First-principles data

- LiNiP (P4/nmm), (100) surface, 5.6 Å thick film: PET-OMat-S (machine-learned potential) surface energy per unit area 0.88 J m-2
- Pb2TiTaO6 (P4/mmm), neutral Pb vacancy defect (Vac_Pb), 30-atom host supercell: revPBE N(E) within ~0.4 eV of EF 0.150 states/eV per atom
- ordered PbS0.5Se0.5 (P4/nmm), (100) surface, 8.6 Å thick film: LDA (VWN) (remark: doubtful: it includes the strain energy of another functional's geometry) surface energy per unit area 0.41 J m-2
- In2AlSb3 (I-4m2), Pb-on-Al substitution (Pb_Al), 1 of 5 replaced: DFT-PBEsol ΔE_sub 0.92 eV
- Ba2CaPbNb4O12 (Fmmm), neutral Nb vacancy defect (Vac_Nb), 40-atom host supercell: DFT-r2SCAN N(E) within ~0.4 eV of EF 0.152 states/eV per atom
- dhcp cobalt metal, (0001) surface, 9.9 Å thick film: MEAM (force field) surface energy per unit area 2.09 J m-2; vs measured: Co (Fm-3m): mean surface energy 1.95 J/m² (solid at melting point)
- BN (boron nitride) (P-6m2), freestanding sheet, 2 layers thick: rev-vdW-DF2 cleaving energy 0.38 J m-2
- ordered Cs2Na1.5Li0.5SiO4 (P1): DFT-PBE (remark: doubtful) direction-averaged hole mass mh (harmonic mean) 5.834 mₑ
- TaC (tantalum(IV) carbide), (110)-cut slab, approximately 9 Å thick: DFT-PBEsol calculated bandgap 0.00 eV
- SrH2 (strontium dihydride), (001)-cut slab, approximately 14 Å thick: DFT-PBEsol lattice parameter a 3.807 Å, cell parameter along the b axis 6.229 Å, thickness d from the bottommost to the topmost atom 12.92 Å
- ordered InP0.5Sb0.5 (P3m1), (11-20) surface, 4.4 Å thick film: DFT-PBE calculated minimum direct band gap 1.603 eV
- AlCu (R-3m), (10-10) surface, 4.0 Å film: DFT-PBEsol vacuum work function 4.32 eV
- rutile TiO2 (P42/mnm), neutral O vacancy, 24-atom cell, O-rich: DFT-r2SCAN (remark: doubtful: it includes the strain energy of another functional's geometry) formation enthalpy 5.44 eV
- ferroselite (iron diselenide): DFT-PBE calculated minimum direct band gap 0.978 eV
- SnSi2Ge3 (P3m1), (11-20) surface, H-terminated 4.1 Å slab: DFT-PBEsol ionization potential (IP) 4.96 eV
- Cu2TlTe2 (I4/mmm), Ag-on-Cu substitution (Ag_Cu), 1 of 10 replaced: MACE-MPA-0 (machine-learned potential) ΔE_sub 0.14 eV
- Zr2TiSiO8 (I-4m2): MACE-MPA-0 (machine-learned potential) GH 71.31 GPa, Young's modulus E in the Hill approximation 190.6 GPa, elastic stiffness constant C11 332.6 GPa, elastic stiffness constant C12 71.87 GPa, elastic stiffness constant C13 137.6 GPa, elastic stiffness constant C33 424.2 GPa
- ordered Mg0.5Hg0.25Zn0.25Te (R3m), (11-20) surface, 9.1 Å thick film: PET-MAD-S 1.6 (machine-learned potential) surface energy per unit area 0.30 J m-2
- PdNi5, (100)-cut slab, ~8 Å thick ({110} of the parent cubic lattice), outermost Ni replaced by Co: DFT-r2SCAN vacuum work function 4.36 eV
- VMoN2 (P-6m2), (11-20) surface, 8.5 Å thick film: DFT (LDA) (remark: doubtful: it includes the strain energy of another functional's geometry) surface energy per unit area 2.75 J m-2
- Tm2CdS4 (Fd-3m): MACE-MPA-0 (machine-learned potential) volume per atom 25.1 A^3/atom
- LaNiBN (P4/nmm), Zn-on-Ni substitution (Zn_Ni), 1 of 8 replaced: DFT-r2SCAN N(E) within ~0.4 eV of EF 0.411 states/eV per atom
- ordered Ta0.25Nb0.75N (P-6m2), O-on-N substitution (O_N) (next to 6 Nb), 6.25% O substitution: DFT-PBEsol lattice parameter a 2.952 Å, lattice parameter c 11.09 Å, average distance from the dopant site to its 6 nearest neighbors 2.225 Å, relative change in volume per atom 0.238 %
- ZrTi2N3 (I4/mmm), (110) surface, 6.5 Å thick film: DFT-PBEsol average nearest-neighbor distance 2.065 Å, geometric slab thickness excluding atomic radii 4.614 Å, shortest nearest-neighbor distance 1.977 Å
- NaLaOSe (R3m), I substituting for Se, 1 in 13: DFT-PBE lattice parameter a 4.014 Å, lattice parameter c 20.03 Å, average distance from the dopant site to its 6 nearest neighbors 3.336 Å, relative change in volume per atom 2.936 %
- AuCuI2 (P3m1), (11-20) surface, 6.7 Å film: PET-OMat-S+D3(BJ) (machine-learned potential) surface energy per unit area 0.16 J m-2
- Ba2PtAuAs2 (P-6m2), neutral Au vacancy defect (Vac_Au), 24-atom host supercell: PW91 (remark: doubtful) N(E) within ~0.4 eV of EF 0.427 states/eV per atom
- cubic strontium zirconium oxide, N-on-O substitution (N_O), 16.7% N substitution: DFT-PBE lattice parameter a 4.202 Å, average distance from the dopant site to its 2 nearest neighbors 2.155 Å, relative change in volume per atom 2.131 %
- Cr2AlAs (P21), (100) surface, 14.0 Å thick film: DFT-PBEsol magnetic moment per atom 0.26 μ_B/atom
- Ti3CoNi4Si4 (Pm), neutral Ni vacancy defect (Vac_Ni) (site 3 of 4), 24-atom supercell, referenced to the pure elements: DFT-r2SCAN (remark: doubtful: it includes the strain energy of another functional's geometry) formation enthalpy 1.72 eV
- BaCaSn2O6 (I-42m): r2SCAN+D3(BJ)-ATM volume per atom 13.3 A^3/atom
- α-quartz germanium oxide, neutral Ge self-interstitial (Ge_i), 27-atom supercell, Ge-rich conditions: PBE+D3 (remark: doubtful: it includes the strain energy of another functional's geometry) formation enthalpy 2.64 eV